With DFT-HSE06, we obtain for Hg3Cd3SSe5 (P3m1) a calculated E_g (direct) of 0.560 eV.

Calculations on C2H6Mg (P2_1/c) with DFT (LDA) yield a CBM effective mass of 0.45 m0.

With PET-OMat-S (machine-learned potential), we obtain for Ti4VN4 (I4/m) a lowest ω_opt(Γ) (< 0 if imaginary) of 187.3 1/cm.

With vdW-DF-C09, we obtain for Ca2PtPdPb4 (Amm2) (in the unit cell of Ba2PtPdPb4) a DOS near E_F (about ±0.2 eV) of 0.466 states/eV per atom.

With PET-MAD-S 1.6 (machine-learned potential), we obtain for CuGa2Te4 (P-42m) a single-crystal elastic constant C44 of 27.31 GPa, a Poisson's ratio (Hill) of 0.289, a longitudinal wave velocity of the polycrystalline aggregate of 3.262 km/s, a polycrystalline shear wave velocity of 1.776 km/s and a Debye characteristic temperature from elastic data of 190.8 K.

Calculations on CaLa2TiP4 (P2/m) (on the lattice of CaY2TiP4) with DFT-r2SCAN yield a calculated band gap of 0.00 eV.

Calculations on W2VS3Se3 (Cm) (biaxially strained by -3% in the (100) plane) with r²SCAN+D3(BJ) yield a longest W–X distance (X = first-shell neighbor) of 2.547 Å and an ε_⊥ (normal to the (100) plane) of 2.197 %.

With DFT-r2SCAN, we obtain for La2NOCl (P3m1) (in the unit cell of Ac2NOCl) an arithmetic mean of the Voigt and Reuss shear moduli of 21.44 GPa, a VRH Young's modulus of 53.10 GPa, a single-crystal elastic constant C11 of 81.02 GPa, a single-crystal elastic constant C12 of 30.75 GPa and a single-crystal elastic constant C13 of 10.90 GPa.

Calculations on NpP (Fm-3m) with DFT-PBEsol yield a lattice parameter a of 5.521 Å, a ρ of 10.58 g/cm³, an average nearest-neighbor distance ⟨d_NN⟩ of 2.760 Å and a minimum distance from Np to any other atom of 2.760 Å. Experiment gives it a = 5.61 Å (NaCl type).

With DFT-PBEsol, we obtain for LaFeO3 (Imma) (biaxially strained by +0.8% in the (001) plane) (remark: doubtful) an elastic strain energy of 1.182 meV/atom and an average in-plane normal stress (+ tensile, − compressive) of 2.177 GPa.

Calculations on MgMnCu2N (P4/mmm) with DFT (LDA) (remark: not the ground state) yield a DOS near E_F (about ±0.2 eV) of 0.459 states/eV per atom, a degree of spin polarisation around E_F of -24.50 % and a maximum atom-resolved spin moment of 2.294 μ_B.

With DFT-HSE06, we obtain for MoP2 (P6/mmm) (remark: doubtful) a mean Fermi velocity ⟨v_F⟩ of 7.351 10⁵ m/s.

With DFT (LDA), we obtain for Tl4Se5Te (I4/m) a DOS near E_F (about ±0.2 eV) of 0.547 states/eV per atom.

With DFT-r2SCAN, we obtain for RuCo2NiSi2 (P3m1) a net spin moment of 0.37 μB per atom.

With DFT (LDA), we obtain for NaHTe (P2_1/m) a calculated band gap of 1.70 eV.

Calculations on Cu6V2S4TeSe3 (Cm) with DFT-HSE06 yield a calculated band gap of 1.65 eV.